First-principles data

unsupported (101) nanosheet comprising 6 cationic layers of t-Hf0.5Zr0.5O2 (P42/nmc), indexed on a 3.6 × 3.6 × 5.2 Å cell, Hf and Zr in alternate planes, with 2 H2O taken up on each face, doped with 1 Sr for Hf and 1 O vacancy per 45 Å² cell, dopants in the outermost cation layer at the face with the higher vacuum level before doping by one-shot HSE06 on r²SCAN+rVV10 orbitals and geometries (remark: the same calculation in r2SCAN+rVV10 missed its lab check) -> E_seg (vs. film center, < 0 favorable) -1.317 eV per Sr